First-principles data

1. wurtzite AlN in P63mc, Zr on Al's site next to a vacancy of Al, charge +1, spin 3/2, about Cs symmetry, nucleus: Al with 4 N at 1.87 to 1.88 Å, 1.87 Å from the atom with the most spin, mean of 2 alike: DD-PBE0 on HSE06 geometries (remark: the ground state is unsure; the sign means little, as η is near 1) ²⁷Al CQ -2.44 MHz